Calculated properties

[DD-RSH-CAM] Al7BN8 [Cm], Na on Al's site, an ordered alloy, on the 4b site with 4 N neighbours at a mean 1.90 Å (remark: this charge state isn't settled): d_min(Na–N), q = +4 = 2.20 angstrom, distance of the Na atom from the lattice site, charge +4 = 1.75 angstrom, d_min(Na–N), q = +2 = 2.15 angstrom, distance of the Na atom from the lattice site, charge +2 = 0.94 angstrom, d_min(Na–N), q = +1 = 2.13 angstrom, distance of the Na atom from the lattice site, charge +1 = 0.78 angstrom